DFT results

Crystal; Symmetry; Case; Functional; Remark; Substitution energy [eV]
Ga5 Ta6; P6_3/mmc; substitutional Al on the Ga site (next to 8 Ta), 1 in 20; r2SCAN meta-GGA; -; 0.13
copper trifluoride (CuF3); Im-3; substitutional Pt on the Cu site, 1 in 8; PET-OMat-S (machine-learned potential); -; -0.81
Au3 Bi1 In3 Sb2; P3m1; substitutional Pt on the Au site (next to 4 In and 4 Sb), 1 in 12; r2SCAN meta-GGA; doubtful; -1.07
Pt2 Rh1; I4/mmm; substitutional Ni on the Rh site, 1 in 9; r2SCAN meta-GGA; doubtful: it includes the strain energy of another functional's geometry; -0.48
SrNbNO2; P4mm; Y substituting for Sr, 1 in 8; PET-OMAD-S (machine-learned potential); -; -0.35
Ag1 Sr2; C2/m; substitutional K on the Sr site (3-fold site), 1 in 24; r2SCAN meta-GGA; -; 0.58
barium silicide (BaSi2); P4_332; substitutional In on the Si site, 1 in 16; r²SCAN+D3(BJ); doubtful; 0.17
Al1 As1 In2 N2; Imm2; substitutional Hg on the In site, 1 in 10; HSE06 hybrid DFT; -; 2.09
indium monoantimonide-IV; Cmcm; substitutional P on the Sb site (6-fold site), 1 in 12; r²SCAN-L; doubtful: it includes the strain energy of another functional's geometry; 0.23
Ba1 Ce2 S5 Zn1; I4/mcm; substitutional P on the S site (4-fold site), 1 in 20; MACE-MPA-0 (machine-learned potential); -; 1.81
TlCuPSe3; P21/c; Mg substituting for Tl, 1 in 8; BEEF-vdW; doubtful: it includes the strain energy of another functional's geometry; 0.92
Mo5 Ta4 Ti1; P4/mmm; substitutional Hf on the Ti site, 1 in 4; OFR2; doubtful: it includes the strain energy of another functional's geometry; 0.16
C2 La2 N4 O1; C2/c; substitutional Ca on the La site, 1 in 8; PET-OMAD-S (machine-learned potential); -; 0.44
Al1 Ga3 Se4; P3m1; substitutional As on the Se site (site 5 of 8), 1 in 24; DFT-LDA; doubtful: it includes the strain energy of another functional's geometry; 1.44
triclinic cupric tungstate; P-1; substitutional Sc on the Cu site, 1 in 4; r2SCAN meta-GGA; not the ground state; -7.67
Ca1 Ga3 Pd2; P6/mmm; substitutional Ta on the Ca site, 1 in 6; HSE06 hybrid DFT; -; 2.58
P1 Pt3 Sr4; Pmm2; substitutional Hf on the Sr site (next to 4 P and 3 Pt), 1 in 16; GAM; doubtful: it includes the strain energy of another functional's geometry; 1.26
As2 Hf6 V1; P31m; substitutional Zr on the Hf site (12-fold site), 1 in 18; optB88-vdW; doubtful: it includes the strain energy of another functional's geometry; -0.03
B2 RuAl; Pm-3m; Sn substituting for Ru, 1 in 16; r²SCAN+rVV10; doubtful: it includes the strain energy of another functional's geometry; 1.11
ScAgZn2; Fm-3m; Hf substituting for Sc, 1 in 8; r²SCAN+SOC; -; 0.75
Br3 Rh1 Te6; R-3c; substitutional I on the Br site, 1 in 12; HSE06+D3(BJ); doubtful: it includes the strain energy of another functional's geometry; 0.20
cinnabar (mercury(II) sulfide); P3_221; substitutional Mo on the Hg site, 1 in 12; HSE06 hybrid DFT; doubtful: it includes the strain energy of another functional's geometry; 1.14
TiCoPdGa; I-4m2; Zn substituting for Ga, 1 in 8; BEEF-vdW; doubtful: it includes the strain energy of another functional's geometry; 0.34
red lead (Pb3O4); -; substitutional Mo on the Pb site (3-fold site), 1 in 12; DFT (PBEsol); doubtful: two programs disagree under PBEsol; -2.97